DFT results

Formula & Space group & System & Functional & Remark & Result \\
\hline
Na3LiB4C4 & P-6m2 & - & HSEsol & doubtful: the cell and its end members may not have kept one structure & mixing enthalpy with respect to P-6m2 NaBC and P-6m2 LiBC 25.07 meV per atom \\
TaSiP & #129 & - & HSE06 hybrid DFT & doubtful: it includes the strain energy of another functional's geometry & formation enthalpy -0.72 eV atom⁻¹ \\
Sb2TaVO8 & #8 & - & DFT (PBEsol) & - & directionally averaged hole effective mass (harmonic mean) 4.341 m₀ \\
Pd8Al2Sb & #12 & (100) facet, 19.8 Å thick film & HSE06 hybrid DFT & - & vacuum work function 4.51 eV \\
CaMg5Cu2 & #71 & - & PET-OMat-S (machine-learned potential) & - & GH 17.62 GPa; E_VRH 46.17 GPa; Poisson's ratio (Voigt–Reuss–Hill average) 0.310; aggregate compressional wave velocity VP 4.816 km s⁻¹; polycrystalline transverse sound velocity 2.528 km s⁻¹; Debye temperature (elastic) 301.6 K \\
BaVO2H & #47 & N-on-O substitution (N_O), substitution level 1/12 & HSE06 hybrid DFT & - & electronic DOS in a window of about ±0.4 eV centered on the Fermi energy 0.009 states/eV per atom; net spin magnetic moment per cell 11 μB; maximum atom-resolved spin moment 1.576 μB \\
Co2NiAl5 & #107 & - & DFT (PBEsol) & - & B0 146 GPa \\
ordered Rb2Cd0.5Zn0.5Sn & #12 & Ag-on-Zn substitution (Ag_Zn), substitution level 1/4 & HSE06 hybrid DFT & doubtful: the moment doesn't fit the electron count, so bands are partly filled on this k-mesh & calculated largest eigenvalue gap in the neighborhood of the Fermi level 0.391 eV; calculated energy of the lowest unoccupied state relative to the highest occupied state 0.000 eV; net spin magnetic moment per cell 0.777 μB; maximum atom-resolved spin moment 0.139 μB \\
W2CrS4Se2 & P3m1 & neutral Se-on-W antisite (site 2 of 2), 36-atom cell, from the pure elements & PET-OMat-S (machine-learned potential) & doubtful: it includes the strain energy of another functional's geometry & E_f 6.04 eV \\
Ba2WInO6 & Fm-3m & - & r²SCAN+D3(BJ)-ATM & - & electronic DOS in a window of about ±0.4 eV centered on the Fermi energy 0.591 states/eV per atom \\
Ba9SrCa2 & #123 & neutral antisite Ca on the Ba sublattice (Ca_Ba) (site 1 of 4), supercell size: 24 atoms & WC & - & electronic DOS in a window of about ±0.4 eV centered on the Fermi energy 1.140 states/eV per atom \\
AgAuPdSn & #216 & - & HSE06 hybrid DFT & - & calculated band gap 0.00 eV \\
Pd3Se4 & #12 & - & PET-OMAD-S (machine-learned potential) & - & B0 89 GPa \\
Hf3Zr3In & #176 & neutral antisite Hf on the In sublattice (Hf_In), supercell size: 28 atoms & HSE06 hybrid DFT & - & electronic DOS in a window of about ±0.4 eV centered on the Fermi energy 0.671 states/eV per atom \\
ordered Sn0.375Ge0.625 & #115 & neutral interstitial H atom (H_i), 32-atom supercell, Sn-rich conditions & SevenNet-l3i5 (machine-learned potential) & - & E_f 0.78 eV \\
RuRh4 & #12 & neutral antisite Ru on the Rh sublattice (Ru_Rh), 30-atom supercell, Rh-rich conditions & N12 & doubtful: it includes the strain energy of another functional's geometry & E_f 0.01 eV \\